r²SCAN+U, at the excited state's structure run on Gd7ScSi6O24 in R3 finished: depth of the Ce³⁺ 5d level below the conduction band minimum = 0.73 eV